TaMg2LaN4 (space group P3121, no. 152)
functional: DFT-PBEsol
modulus of rigidity: 56 GPa
E-modulus: 142 GPa

Ga6ON5 (space group P3m1, no. 156)
functional: DFT-PBEsol
modulus of rigidity: 79 GPa
E-modulus: 205 GPa

AlRuB (space group Cmcm, no. 63)
functional: DFT-r2SCAN
modulus of rigidity: 81 GPa
E-modulus: 217 GPa

TaCoSb (space group F-43m)
functional: DFT-r2SCAN
modulus of rigidity: 73 GPa
E-modulus: 192 GPa

ZnCrO4 (zinc chromate) (space group Cmcm, no. 63)
functional: DFT-r2SCAN
modulus of rigidity: 43 GPa
E-modulus: 109 GPa

Cd4TlO5 (space group I4/m, no. 87)
functional: DFT-PBEsol
modulus of rigidity: 46 GPa
E-modulus: 124 GPa

InPtMg (space group F-43m, no. 216)
functional: DFT-r2SCAN
modulus of rigidity: 24 GPa
E-modulus: 67 GPa

Pt3NiHf4 (space group Pmm2, no. 25)
functional: DFT-r2SCAN
modulus of rigidity: 57 GPa
E-modulus: 155 GPa

Al3Si2 (space group Pmma)
functional: DFT-PBEsol
modulus of rigidity: 39 GPa
E-modulus: 101 GPa

Nb4Zr4AgBa4K3O24 (space group P-43m, no. 215)
functional: DFT-r2SCAN
modulus of rigidity: 103 GPa
E-modulus: 259 GPa

Ta4NaK3O12 (space group Im-3m, no. 229)
functional: DFT-r2SCAN
modulus of rigidity: 131 GPa
E-modulus: 324 GPa

V2SiO5 (space group P-1)
functional: DFT-r2SCAN
modulus of rigidity: 86 GPa
E-modulus: 219 GPa

NiMg2O3 (space group P63/mmc, no. 194)
functional: r²SCAN+U
modulus of rigidity: 119 GPa
E-modulus: 293 GPa

NaKSb2Se4 (space group P1, no. 1)
functional: r²SCAN+rVV10
modulus of rigidity: 7 GPa
E-modulus: 18 GPa

Ni4ThDy (space group Pmmm, no. 47)
functional: DFT-r2SCAN
modulus of rigidity: 18 GPa
E-modulus: 51 GPa

WTaCN (space group Pmm2, no. 25)
functional: DFT-r2SCAN
modulus of rigidity: 277 GPa
E-modulus: 669 GPa